First-principles data

We ran r2SCAN on Hf at the In position in AuIn₂ (#225) (dopant: Hf, 6.25%) and found that its unit-cell parameter a is 6.553 Å, its average distance from the dopant site to its 4 nearest neighbors is 2.756 Å and its lattice volume change on a per-atom basis is -1.006 %.
When Sc at the Hf position (14-fold site) in Hf₆BGe₂ (#157) (1 of 18 replaced) is calculated with r2SCAN, the unit-cell parameter a is 7.282 Å, the cell length c is 3.573 Å, the average distance from the dopant site to its 2 nearest neighbors is 2.517 Å and the lattice volume change on a per-atom basis is 0.163 %.
We ran r2SCAN on MgCdZn₂O₄ (#10) and found that its unit-cell parameter a is 5.353 Å, its unit-cell edge length b is 3.091 Å and its cell length c is 5.392 Å.
When MgTi₂Pt₂ (#127) is calculated with r2SCAN, the unit-cell parameter a is 7.417 Å and the cell length c is 3.065 Å.
We ran rVV10 on Ge at the Ga position in GaI₂ (#12) (1 of 8 replaced) and found that its unit-cell parameter a is 10.64 Å, its unit-cell edge length b is 8.504 Å, its cell length c is 5.490 Å, its average distance from the dopant site to its 4 nearest neighbors is 2.752 Å and its lattice volume change on a per-atom basis is 0.585 %.
We ran r2SCAN on As at the Ge position (4-fold site) in Y₂Pd₄GaGe₃ (#21) (1 of 9 replaced) and found that its unit-cell parameter a is 5.969 Å, its unit-cell edge length b is 5.955 Å, its cell length c is 10.28 Å, its average distance from the dopant site to its 4 nearest neighbors is 2.513 Å and its lattice volume change on a per-atom basis is 0.229 %.
When MnPd₁₂Au₃ (#123) is calculated with r2SCAN, the unit-cell parameter a is 3.930 Å and the cell length c is 15.94 Å.
When Mn at the Co position (site 1 of 2) in α-Co₂Si (1 of 16 replaced) is calculated with r2SCAN, the unit-cell parameter a is 4.863 Å, the unit-cell edge length b is 3.753 Å, the cell length c is 6.968 Å, the average distance from the dopant site to its 13 nearest neighbors is 2.543 Å and the lattice volume change on a per-atom basis is 1.442 %.
We ran r2SCAN on Ni at the Cr position in YCr₂O₆ (#162) (1 of 6 replaced) and found that its unit-cell parameter a is 4.908 Å, its cell length c is 4.816 Å, its average distance from the dopant site to its 6 nearest neighbors is 1.848 Å and its lattice volume change on a per-atom basis is -0.710 %.
When Co₂PtTe₄ (#227) is calculated with r2SCAN, the unit-cell parameter a is 10.74 Å.
When S at the Cl position in Tl₃ClBr₂ (#12) (1 of 5 replaced) is calculated with r2SCAN, the unit-cell parameter a is 8.019 Å, the unit-cell edge length b is 13.91 Å, the cell length c is 4.611 Å, the average distance from the dopant site to its 6 nearest neighbors is 3.031 Å and the lattice volume change on a per-atom basis is -2.417 %.
We ran r2SCAN on Zn at the Pd position (next to 3 Au, 5 Mg and 4 Pd) in Mg₄Pd₅Au₄ (#2) (1 of 10 replaced) and found that its unit-cell parameter a is 4.063 Å, its unit-cell edge length b is 7.495 Å, its cell length c is 7.457 Å, its average distance from the dopant site to its 12 nearest neighbors is 2.818 Å and its lattice volume change on a per-atom basis is 0.099 %.
We ran r2SCAN on Sr₂In (#157) and found that its unit-cell parameter a is 9.581 Å and its cell length c is 4.559 Å.
When Ge at the Ga position (site 1 of 6) in Ga₆PAs₄Sb (#8) (1 of 18 replaced) is calculated with r2SCAN, the unit-cell parameter a is 14.95 Å, the unit-cell edge length b is 4.058 Å, the cell length c is 9.636 Å, the average distance from the dopant site to its 4 nearest neighbors is 2.518 Å and the lattice volume change on a per-atom basis is 0.602 %.
When Mo₅Ag (#10) is calculated with r2SCAN, the unit-cell parameter a is 2.693 Å, the unit-cell edge length b is 4.487 Å, the cell length c is 7.889 Å, the crystal density is 10.24 g cm⁻³, the mean distance to the closest neighbouring atom is 2.682 Å and the cell angle beta (conventional cell) is 91.45 degrees.
When Be at the Si position in CrB-type ScSi (dopant: Be, 8.33%) is calculated with r2SCAN, the unit-cell parameter a is 3.983 Å, the unit-cell edge length b is 9.880 Å, the cell length c is 3.663 Å, the average distance from the dopant site to its 2 nearest neighbors is 2.256 Å and the lattice volume change on a per-atom basis is -0.371 %.
When LiGaO2 (I-42d) is calculated with r2SCAN, the unit-cell parameter a is 4.450 Å and the cell length c is 8.656 Å.
We ran PBEsol on Ag₁₁SnP₄Se₁₆ (#8) and found that its unit-cell parameter a is 13.44 Å, its unit-cell edge length b is 16.59 Å and its cell length c is 9.437 Å.
We ran PBEsol on In substituting for Al (5-fold site) in BaAl4 (I4/mmm) (under -1.5% of biaxial strain in the (001) plane, 1 in 20) and found that its unit-cell parameter a is 4.442 Å, its cell length c is 11.44 Å, its average distance from the dopant site to its 5 nearest neighbors is 2.773 Å and its lattice volume change on a per-atom basis is 0.633 %.
When Li at the Ti position in NiAs-type TiSe (1 of 18 replaced) is calculated with r2SCAN, the unit-cell parameter a is 3.483 Å, the cell length c is 6.621 Å, the average distance from the dopant site to its 6 nearest neighbors is 2.591 Å and the lattice volume change on a per-atom basis is 1.389 %.
When a (010)-oriented slab of La₂C₂O (with a thickness of about 9 Å, orientation given in the ordered crystal's own axes) is calculated with PBEsol, the unit-cell parameter a is 6.675 Å, the unit-cell edge length b is 13.10 Å, the mean distance to the closest neighbouring atom is 1.974 Å and the thickness excluding van der Waals radii is 7.059 Å.
We ran r2SCAN on IrGa₄Al (#140) and found that its unit-cell parameter a is 6.436 Å and its cell length c is 9.610 Å.
We ran r2SCAN on As substituting for Te in Rb5NaO2Te (P4/mmm) (1 in 4) and found that its unit-cell parameter a is 5.568 Å, its cell length c is 10.31 Å, its average distance from the dopant site to its 12 nearest neighbors is 3.761 Å and its lattice volume change on a per-atom basis is -0.517 %.
When P at the N position (site 3 of 3) in HfTa₅N₆ (#164) (1 of 24 replaced) is calculated with r2SCAN, the unit-cell parameter a is 2.958 Å, the cell length c is 17.69 Å, the average distance from the dopant site to its 6 nearest neighbors is 2.392 Å and the lattice volume change on a per-atom basis is 2.247 %.